With DFT (r2SCAN), we obtain for CaLa2CoSn (P4/mmm) a total magnetic moment per atom of 0.00 μB per atom.

With DFT (r2SCAN), we obtain for Ni₈Au (No. 139) a V/N of 11.3 A^3/atom.

With r2SCAN+U+rVV10, we obtain for HgCoF₂ (No. 166) a volume scaling exponent of the magnetic moment of 0.04 and a hydrostatic bulk modulus of 24.4 GPa.

Calculations on Er3Ga2 (I4/mcm) with DFT (r2SCAN) yield an E_form of -0.65 eV/atom.

Calculations on KSrVCl6 (P-31c) with r2SCAN+U+rVV10 yield a Curie point of 0.61 K, a T_MF of 0.97 K, a paramagnetic Curie–Weiss temperature of 0.97 K, a total magnon bandwidth W_mag of 0.64 meV, a spin-wave stiffness constant D of 1.1 meV Å² and a micromagnetic exchange stiffness of 0.00 pJ/m.

Calculations on CeMn₄S₈ (No. 166) with hybrid DFT (HSE06) yield a calculated E_gap of 0.00 eV.

Calculations on Hf₂TiN₂ (No. 62) with DFT (r2SCAN) yield a CIELAB lightness L* of 77, an a* value of 2, a CIELAB b* of 6 and a CIELAB chroma C* of 6.

With DFT (r2SCAN), we obtain for Ti6IrSb (Pm-3) a volume scaling exponent of the magnetic moment of 15.0 and a hydrostatic bulk modulus of 145 GPa.

With DFT (r2SCAN), we obtain for Sc₂Pt₉Ga (No. 123) an interband ε_2 at 0.5 eV of 35, an interband ε_2 at 0.75 eV of 39, an interband ε_2 at 1 eV of 38, an interband ε_2 at 1.25 eV of 29, an interband ε_2 at 1.5 eV of 21 and an interband ε_2 at 2 eV of 32.

With r2SCAN+U, we obtain for CaLa₂CoO₆ (No. 2) a CBM effective mass of 21.00 m0.

With r2SCAN+rVV10, we obtain for Cs₃PaPu₃Se₈ (No. 166) a main component V_zz of the EFG tensor at Cs of -11.9 ×10²¹ V/m², an EFG asymmetry parameter η at the Cs site of 0.45, a magnitude of the Cs quadrupole coupling constant of 0.985 MHz and a maximum cesium nuclear quadrupole resonance (NQR) frequency of 0.207 MHz.

Calculations on BaCd₂O₃ (No. 59) with DFT (r2SCAN) yield a mean Bader effective charge Q_B of Ba of 1.55 e, a mean Bader effective charge Q_B of Cd of 1.18 e and a mean Bader effective charge Q_B of O of -1.30 e.

With DFT (r2SCAN), we obtain for Ba₃SrSi₈O₈N₈ (No. 1) a CBM effective mass of 1.20 m0.

With r2SCAN+U, we obtain for sarcopside-type Co3(PO4)2 (P21/c) an occupation n_3d per Co atom of 7.2, an occupied Co 3d band center relative to the valence band maximum of -2.55 eV, an occupation n_3p per P atom of 1.0, an occupied P 3p band center relative to the valence band maximum of -6.08 eV, an occupation n_2p per O atom of 5.1 and an occupied O 2p band center relative to the valence band maximum of -3.91 eV.

With r2SCAN+rVV10, we obtain for C₁₁H₁₄N₂OS (No. 2) a C24 of 5.3 GPa, a C25 of 1.7 GPa, a C26 of -1.5 GPa, a C34 of 3.5 GPa, a C35 of 0.2 GPa and a C36 of 1.9 GPa.

With DFT (r2SCAN), we obtain for Mn₃Ga₄ (No. 12) a C46 of 10.9 GPa.

Calculations on the 99Ru Mössbauer spectrum of AcPdRuO6 (P-31c) with DFT (r2SCAN) yield a chemical isomer shift of Ru relative to ruthenium metal of 0.07 mm/s, a Mössbauer quadrupole coupling of ruthenium of 0.28 mm/s, a main component V_zz of the EFG tensor at Ru of 3.57 ×10²¹ V/m² and an EFG asymmetry parameter η at the Ru site of 0.00.

With DFT (r2SCAN), we obtain for Y2AgAl (Pmma) a C11 of 114 GPa, a C12 of 49.5 GPa, a C13 of 39.1 GPa, a C22 of 93.1 GPa, a C23 of 54.3 GPa and a C33 of 121 GPa.

Calculations on Re₂SbO₆ (No. 15) with DFT (r2SCAN) yield an ω_p of 2.49 eV, a √⟨v_F²⟩ of 3.50 ×10⁵ m/s, a figure of merit ρ_0λ of 29.8 ×10⁻¹⁶ Ω m², a smallest intraband plasma frequency of 0.64 eV, a maximum Drude plasma frequency of 3.05 eV and a ρ_0λ along the best axis of 18.6 ×10⁻¹⁶ Ω m².

With DFT (r2SCAN), we obtain for PuBe₁₃ (No. 226) a Pu 6d contribution to N(E_F) in states per eV per Pu atom of 0.45 and a Pu 5f contribution to N(E_F) in states per eV per Pu atom of 0.99.

Calculations on TaRu₂Zn (No. 123) with DFT (r2SCAN) yield a mean ε2 over 800–2500 nm (interband only, no Drude term) of 23.

Calculations on TlBa2O3Br (P4/nmm) with DFT (r2SCAN) yield an electron effective mass in the ab plane of 0.26 m0 and a m_e*[001] of 0.54 m0.

Calculations on Ba₂SnGeSe₅ (No. 36) with r2SCAN+rVV10 yield a Ba 5d contribution to N(E_F) in states per eV per Ba atom of 0.055, a Sn 5s contribution to N(E_F) in states per eV per Sn atom of 0.48, a Sn 5p contribution to N(E_F) in states per eV per Sn atom of 0.10, a Ge 4s contribution to N(E_F) in states per eV per Ge atom of 0.068, a Ge 4p contribution to N(E_F) in states per eV per Ge atom of 0.10 and a Se 4p contribution to N(E_F) in states per eV per Se atom of 0.25.

With r2SCAN+rVV10, we obtain for K₃Tl₅Br₈ (No. 166) an in-plane (ab) hole effective mass of 0.42 m0 and a c-axis hole effective mass of 0.41 m0.

With DFT (r2SCAN), we obtain for CaMgP2O7 (P-1) an energy spacing of the two uppermost valence bands of 0.20 eV.

Calculations on TlCuF₅ (No. 15) with r2SCAN+U yield an E_form of -1.92 eV/atom.

With DFT (r2SCAN), we obtain for Hf₂Sb (No. 139) an unscreened Drude plasma frequency ħω_p of 3.36 eV, a lowest bare plasma energy over all polarisations of 3.27 eV, a lowest plasmon energy of 18.04 eV, a solar-weighted absorptance of an optically thick sample of 48 %, a T_vis of a 10 nm film of 18 % and a spectral width of the hyperbolic regime of 0.00 eV.

With DFT (r2SCAN), we obtain for Fe₂RhPd₉ (No. 123) a total magnetic moment per atom of 0.93 μB per atom.

With hybrid DFT (HSE06), we obtain for CsNaPaBr₆ (No. 163) a calculated smallest direct gap of 3.39 eV.

Calculations on Ca₂Cu₇Zn₃ (No. 10) with DFT (r2SCAN) yield a spectral width of the hyperbolic regime of 0.00 eV and a mean ε2 over 800–2500 nm (interband only, no Drude term) of 30.

With DFT (r2SCAN), we obtain for Na₂Tl₃OsO₆ (No. 12) a mean Os spin moment together with the spin it induces in its surroundings of 0.99 Bohr magnetons.

With DFT (r2SCAN), we obtain for Sr₄AlSi₃ (No. 25) a mean Sr Bader volume of 22.0 Å^3, a mean Al Bader volume of 31.8 Å^3 and a mean Si Bader volume of 37.7 Å^3.